PbBrI (space group Pnma)
functional: r2SCAN meta-GGA
cell length a: 8.890 Å
b lattice parameter: 4.477 Å
lattice parameter c: 10.84 Å
calculated density: 6.372 g/cc
avg. NN distance r_NN: 3.011 Å
shortest interatomic distance d_min: 2.922 Å

SrRuP (space group P4/nmm)
functional: r2SCAN meta-GGA
cell length a: 4.020 Å
lattice parameter c: 9.078 Å
calculated density: 4.973 g/cc
avg. NN distance r_NN: 2.624 Å
shortest interatomic distance d_min: 2.328 Å

hP12-WB2 (space group P63/mmc), Ag substituting for W, 1 in 16
functional: r2SCAN meta-GGA
cell length a: 3.017 Å
lattice parameter c: 14.03 Å
average nearest-neighbor distance at the 10-coordinate dopant site: 2.450 Å
volumetric strain based on volume per atom: 0.878 %

WMo4Rh5 (space group P4/mmm), palladium at the rhodium position (site 3 of 3), 5% Pd doping
functional: r2SCAN meta-GGA
cell length a: 2.729 Å
lattice parameter c: 19.54 Å
average nearest-neighbor distance at the 12-coordinate dopant site: 2.764 Å
volumetric strain based on volume per atom: 0.179 %

La2AuIn8 (space group P4/mmm), palladium at the gold position, 1-in-4 replacement
functional: r2SCAN meta-GGA
cell length a: 4.805 Å
lattice parameter c: 12.38 Å
average nearest-neighbor distance at the 8-coordinate dopant site: 2.806 Å
volumetric strain based on volume per atom: -0.668 %

Hg5ZnTe6 (space group Pmm2), In substituting for Hg (site 1 of 3), 1 in 10
functional: r2SCAN meta-GGA
cell length a: 4.567 Å
b lattice parameter: 13.99 Å
lattice parameter c: 6.519 Å
average nearest-neighbor distance at the 4-coordinate dopant site: 2.856 Å
volumetric strain based on volume per atom: 1.185 %

HfZrCS (space group R3m)
functional: r2SCAN meta-GGA
cell length a: 3.388 Å
lattice parameter c: 18.33 Å
calculated density: 8.583 g/cc
avg. NN distance r_NN: 2.385 Å
shortest interatomic distance d_min: 2.250 Å

In2Ga5P7 (space group Cm), hafnium at the indium position (site 2 of 2), 1-in-4 replacement
functional: r2SCAN meta-GGA
cell length a: 13.09 Å
b lattice parameter: 3.937 Å
lattice parameter c: 11.87 Å
average nearest-neighbor distance at the 4-coordinate dopant site: 2.502 Å
volumetric strain based on volume per atom: 0.085 %

Sr3V2O8 (space group R-3m), titanium at the vanadium position, 1-in-4 replacement
functional: r2SCAN meta-GGA
cell length a: 5.645 Å
lattice parameter c: 20.25 Å
average nearest-neighbor distance at the 4-coordinate dopant site: 1.803 Å
volumetric strain based on volume per atom: 1.341 %

LaIBr (space group P2_1/m)
functional: r2SCAN+D3(BJ)
cell length a: 7.275 Å
b lattice parameter: 4.211 Å
lattice parameter c: 7.256 Å
calculated density: 5.165 g/cc
avg. NN distance r_NN: 3.096 Å
mean La–neighbor distance (6 nearest neighbors): 3.139 Å

TiPt6Sn (space group P4/mmm), In substituting for Sn, 1 in 4
functional: r2SCAN meta-GGA
cell length a: 3.967 Å
lattice parameter c: 7.967 Å
average nearest-neighbor distance at the 12-coordinate dopant site: 2.860 Å
volumetric strain based on volume per atom: -0.185 %

M-YTaO4 (space group C2/c), Mo substituting for Ta, 12.5% Mo
functional: HSE06 hybrid DFT
cell length a: 6.962 Å
b lattice parameter: 10.96 Å
lattice parameter c: 5.046 Å
average nearest-neighbor distance at the 4-coordinate dopant site: 1.865 Å
volumetric strain based on volume per atom: -0.090 %